Simulation summary

InHgSc [P6_3/mmc, no. 194] was studied in DFT (r2SCAN), where its ρ equals 9.07 g/cm3, its cohesive energy per atom equals 2.67 eV atom⁻¹ and its DOS at the Fermi level equals 0.491 per eV per atom.

Al5AuSi4 [Pmm2, no. 25] was studied in DFT (r2SCAN), where its ρ equals 4.00 g/cm3, its formation energy ΔEcp relative to the most competing phases equals 52 meV atom⁻¹, its cohesive energy per atom equals 4.10 eV atom⁻¹ and its DOS at the Fermi level equals 0.20 per eV per atom.

MoWO5 [I-42d, no. 122] was studied in r²SCAN+rVV10, where its ρ equals 6.69 g/cm3, its formation energy ΔEcp relative to the most competing phases equals 136 meV atom⁻¹, its cohesive energy per atom equals 6.21 eV atom⁻¹ and its DOS at the Fermi level equals 0.34 per eV per atom.

CoFeSi [Pnma, no. 62] was studied in DFT (PBEsol), where its ρ equals 7.66 g/cm3.